Calculated properties

Calculations on orthorhombic PtSi (space group Pnma) with LDA yield a density of states within about 0.4 eV of the Fermi energy of 0.262 states/eV per atom.
With r²SCAN, we obtain for a (110) slab of rocksalt strontium sulfide (space group Fm-3m) (8.5-Å-thick slab) a surface energy σ of 0.90 J m⁻².
With r²SCAN, we obtain for As₂HfMo (space group Imm2) a density of states within about 0.2 eV of the Fermi energy of 0.171 states/eV per atom and an average band velocity magnitude at EF of 3.286 10⁵ m/s.
With GGA-PBE, we obtain for a neutral missing Al atom (site 3 of 4) in AlIr (space group P3m1) (32-atom simulation cell, -3% equibiaxial strain parallel to (0001)) an average outward displacement of the defect's nearest neighbors of -0.005 Å and a maximum host-atom displacement of 0.054 Å.
With GGA-PBEsol, we obtain for a neutral native C interstitial in CGe₂Si₃ (space group P3m1) (supercell size: 24 atoms) a maximum host-atom displacement of 0.628 Å.
Calculations on a two-dimensional crystal of CIY (space group C2/m) (2 layers thick) with PBE+D3(BJ) yield an E_vac − EF of 4.36 eV.
With GGA-PBEsol, we obtain for a (10-11) slab of germanium (space group P6₃/mmc) (9.3-Å-thick slab) a density of states within about 0.2 eV of the Fermi energy of 0.424 states/eV per atom.
Calculations on Co₂RhRu (space group P4/mmm) with MACE-MPA-0 (machine-learned potential) yield a mean atomic volume of 12.6 Å³ per atom.
Calculations on a two-dimensional crystal of Se₆SnTa₂ (space group C2/m) (2 layers thick) with PBE+D3(BJ) yield a cleaving energy of 0.53 J m⁻².
With GGA-PBE, we obtain for a (101) slab of L10 GaMn (space group P4/mmm) (8.7-Å-thick slab) a surface energy σ of 1.29 J m⁻².
Calculations on AgCrTe₂ (space group R3m) with GGA-PBE yield a unit-cell parameter a of 4.110 Å and a unit-cell edge length c of 21.73 Å.
Calculations on Cl₈GePb₂Sn (space group Pm) with GGA-PBEsol (remark: doubtful) yield an effective mass of electrons of 1.04 m_0.
Calculations on an Al atom occupying a Sn lattice site (9-fold site) in PS₃Sn (space group Pc) (dopant: Al, 25%) with HSE (remark: doubtful) yield a computed maximum bandgap in the neighbourhood of the Fermi energy of 1.320 eV.
Calculations on Ge₂O₈SnZr (space group C222) with MACE-MPA-0 (machine-learned potential) yield a bulk modulus B0 of 152 GPa.
With GGA-PBE, we obtain for a sheet of 2H-WTe2 (space group P63/mmc) (4 layers) a valence band maximum below the vacuum level of 4.59 eV.
With r2SCAN+rVV10, we obtain for a (100) slab of AgAlCu (space group Imm2) (6.0-Å-thick slab) a density of states within about 0.2 eV of the Fermi energy of 0.309 states/eV per atom.
Calculations on Li9Sb2As (space group Cmcm) with MACE-MPA-0 (machine-learned potential) yield a mean atomic volume of 18.6 Å³ per atom.
With LDA, we obtain for the (100) surface of Ti4CN (space group C2/m) (4.5 Å film) a density of states within about 0.2 eV of the Fermi energy of 0.620 states/eV per atom.
Calculations on a (001) slab of Cu₃Ni₂ (space group Immm) (6.3-Å-thick slab) with GGA-PBE (remark: doubtful) yield a net spin moment of 0.14 Bohr magnetons per atom.
Calculations on a vanadium atom occupying a Ta lattice site in MoS₂TaTe₂ (space group P-6m2) (1-in-4 replacement) with SevenNet-l3i5 (machine-learned potential) (remark: doubtful: it includes the strain energy of another functional's geometry) yield a ΔE_sub of -0.35 eV.
With PET-MAD-S 1.6 (machine-learned potential), we obtain for a two-dimensional crystal of NbSSe (space group P-3m1) (layer number N = 1) (remark: doubtful: it includes the strain energy of another functional's geometry) a formation energy from the elements of -1.07 eV/atom.
Calculations on the (10-10) surface of w-BN (space group P63mc) (4.4 Å film) with non-SCC DFTB+LJ (tight binding) yield a surface energy σ of -1.21 J m⁻².
Calculations on GeN₂OSi (space group Cc) with GGA-PBE yield a mean clamped-ion dielectric constant of 3.707 and a long-wavelength index of refraction (isotropic average) of 1.925.
With GGA-PBEsol, we obtain for a (001) slab of Au₂Ti (space group I4/mmm) (8.5-Å-thick slab) a nearest-neighbor distance averaged over all atoms of 2.774 Å, a film thickness (nucleus to nucleus) of 7.021 Å and a shortest nearest-neighbor distance of 2.766 Å.